DFT results

Al in place of Hf at the 180° domain wall on (010) in polar orthorhombic (Pca21) HfO2, with the tetragonal pattern kept and the polar layers in register, at +1% biaxial strain across the polar axis, charge -1, defect at (0, 0, 0) of the non-polar parent's cell, one defect per 53 Å² of wall, wall moving with oxygen staying in its cation tetrahedron; HSE06 on r²SCAN+rVV10 geometries (remark: not checked against measurements); domain-wall motion barrier without the defect, for the same wall area: 0.318 eV
substitutional niobium at the Hf site in the 180° polarization domain wall lying on (100) in Pca2_1 HfO2, tetragonal mode flipped across the wall, polar layers aligned, charge state +1, fractional position (0, 0, 0) in the non-polar parent cell, 1 defect per 51 Å² of wall, O passing through the cation plane as the wall moves; PBEsol on r²SCAN+rVV10 geometries (remark: not checked against measurements); domain-wall motion barrier without the defect, for the same wall area: 0.103 eV
Si substituting for Hf paired with an O vacancy at the 180° domain wall on (100) in polar orthorhombic (Pca2₁) HfO2, reversed tetragonal distortion with in-register polar layers, q = 0, complex at (0, 0, 0) and (0.25, -0.25, 0.25) of the nonpolar parent cell, 3-coordinated O site, 51 Å² of wall per defect, wall motion via oxygen crossing the cation plane; r²SCAN+rVV10 (remark: not checked against measurements); domain-wall motion barrier without the defect, for the same wall area: 0.097 eV
a vacancy of O at the 180° domain wall on (100) in polar orthorhombic (Pca21) HfO2, with the tetragonal pattern kept and the polar layers in register, charge +1, defect at (0.25, 0.75, 0.25) of the non-polar parent's cell, 3-fold O site, one defect per 51 Å² of wall, wall moving with oxygen staying in its cation tetrahedron; PBEsol on r²SCAN+rVV10 geometries (remark: not checked against measurements; depends on the cell's width); domain-wall motion barrier without the defect, for the same wall area: 0.320 eV
Fe in place of Ti at the 180° domain wall on (110) in tetragonal PbTiO3, with a and b clamped to SrTiO3, charge -1, defect at (0.5, 0.5, 0.5) of the non-polar parent's cell, one defect per 91 Å² of wall; PBEsol on r²SCAN+rVV10 geometries (remark: not checked against measurements); domain-wall motion barrier without the defect, for the same wall area: 0.330 eV
Al in place of Zr paired with a vacancy of O at the 180° domain wall on (010) in polar orthorhombic (Pca21) ZrO2, with the tetragonal pattern reversed and the polar layers in register, which is locally Pbca, charge +1, defect at (0, 0, 0) and (-0.25, -0.25, -0.25) of the non-polar parent's cell, 3-fold O site, one defect per 54 Å² of wall, wall moving with oxygen crossing the cation plane; r²SCAN on r²SCAN+rVV10 geometries (remark: not checked against measurements); domain-wall motion barrier without the defect, for the same wall area: 0.688 eV